SnGe2O6 (C2/m, #12)
functional: HSE06
calculated band-gap energy: 3.71 eV